Computed values

CdHgSSe (space group Pmm2) (+1.2% biaxial strain in the (001) plane) was studied in PBE, where its strain energy E_s equals 0.894 meV per atom and its mean in-plane stress σ_∥ (positive = tensile) equals 0.460 GPa.
Ga3NPAs (space group P3m1) was studied in PBE, where its formation energy from the elements equals -0.16 eV atom⁻¹.